First-principles data

## In3PAs2 (Imm2), -0.8% biaxial strain in the (001) plane
r2SCAN meta-GGA results
E$_{strained}$ − E$_{unstrained}$: 0.961 meV atom⁻¹
average in-plane normal stress (+ tensile, − compressive): -0.682 GPa

## Nb$_3$MnFe$_2$ (P4/mmm, tetragonal)
DFT (PBEsol) results
average volume per atom: 14 Å3/atom

## CO$_2$ (Pa$\bar{3}$, cubic), external pressure of 1 GPa
rVV10 results
remark: doubtful
hole effective mass m$_h$* harmonically averaged over directions: 3.900 m_0

## Sb$_2$CuTe$_4$ (P3m1, trigonal)
OFR2 results
DOS within ~0.2 eV of E$_F$: 0.471 states/eV per atom